Simulation summary

## Mg2Co5B4 in Fmmm
r2SCAN meta-GGA results
remark: the magnetic order is undecided
maximum on-site magnetic moment: 0.56 μB
μ_0M_s: 0.09 T
absolute spin polarisation at the Fermi level: 56 %
E(lowest non-FM order) − E(FM): 0.0 meV per magnetic atom

## Cd32Be7AuTe40 in I-4
r2SCAN+rVV10 results
remark: the magnetic order is undecided
maximum on-site magnetic moment: 0.11 μB
μ_0M_s: 0.00 T
absolute spin polarisation at the Fermi level: 18 %

## rhombohedral Zn<sub>7</sub>Ni<sub>8</sub>SnO<sub>16</sub> in R-3m
r2SCAN+U results
maximum on-site magnetic moment: 1.69 μB
μ_0M_s: 0.00 T
E(lowest non-FM order) − E(FM): -11 meV per magnetic atom

## trigonal CuCrAs<sub>2</sub>S<sub>6</sub> in P-31c
r2SCAN+rVV10 results
remark: the magnetic order is undecided
maximum on-site magnetic moment: 2.75 μB
μ_0M_s: 0.00 T
E(lowest non-FM order) − E(FM): -1 meV per magnetic atom

## cubic Sr<sub>3</sub>HgO in Pm-3m
r2SCAN+rVV10 results
maximum on-site magnetic moment: 0.22 μB
μ_0M_s: 0.00 T
absolute spin polarisation at the Fermi level: 0.00 %
E(lowest non-FM order) − E(FM): -9 meV per magnetic atom

## rhombohedral Pd<sub>4</sub>Ag in R-3m
r2SCAN meta-GGA results
remark: the magnetic order is undecided
maximum on-site magnetic moment: 0.42 μB
μ_0M_s: 0.19 T
absolute spin polarisation at the Fermi level: 70 %
E(lowest non-FM order) − E(FM): 0.0 meV per magnetic atom

## Fe5CoGa2 in P-4m2
r2SCAN meta-GGA results
maximum on-site magnetic moment: 2.74 μB
μ_0M_s: 1.72 T
absolute spin polarisation at the Fermi level: 48 %
E(lowest non-FM order) − E(FM): 89 meV per magnetic atom

## hexagonal Zr<sub>4</sub>AlN<sub>2</sub> in P6<sub>3</sub>/mmc
revTPSS results
remark: the magnetic order is undecided
maximum on-site magnetic moment: 0.06 μB
μ_0M_s: 0.05 T
absolute spin polarisation at the Fermi level: 23 %

## trigonal HfMnSb<sub>2</sub> in P-3m1
DFT (PBEsol) results
maximum on-site magnetic moment: 3.07 μB
μ_0M_s: 0.44 T
absolute spin polarisation at the Fermi level: 2 %
E(lowest non-FM order) − E(FM): 9 meV per magnetic atom

## L12 CrNi<sub>3</sub>
r2SCAN meta-GGA results
maximum on-site magnetic moment: 2.56 μB
μ_0M_s: 0.59 T
absolute spin polarisation at the Fermi level: 90 %
E(lowest non-FM order) − E(FM): 23 meV per magnetic atom

## NaCeSe2 in R-3m
r2SCAN meta-GGA results
remark: the magnetic order is undecided
maximum on-site magnetic moment: 1.01 μB
μ_0M_s: 0.00 T
E(lowest non-FM order) − E(FM): 0.0 meV per magnetic atom

## Ti12Sn3O30(NO2) in C2
r2SCANh results
remark: the magnetic order is undecided
maximum on-site magnetic moment: 0.21 μB
μ_0M_s: 0.02 T

## BaCaFeF7 in P21/c
r2SCAN+U results
remark: the magnetic order is undecided
maximum on-site magnetic moment: 4.04 μB
μ_0M_s: 0.00 T
E(lowest non-FM order) − E(FM): -1 meV per magnetic atom

## monoclinic SrW<sub>2</sub>O<sub>6</sub> in C2/m
r2SCAN+U results
remark: the magnetic order is undecided
maximum on-site magnetic moment: 0.45 μB
μ_0M_s: 0.18 T
E(lowest non-FM order) − E(FM): 0.0 meV per magnetic atom

## orthorhombic Gd<sub>3</sub>TaO<sub>7</sub> in Cmcm
r2SCAN meta-GGA results
remark: the magnetic order is undecided
maximum on-site magnetic moment: 6.88 μB
μ_0M_s: 0.55 T
E(lowest non-FM order) − E(FM): -3 meV per magnetic atom

## Cu2InO4 in C2/m
r2SCAN meta-GGA results
maximum on-site magnetic moment: 0.33 μB
μ_0M_s: 0.00 T
absolute spin polarisation at the Fermi level: 0.00 %
E(lowest non-FM order) − E(FM): -12 meV per magnetic atom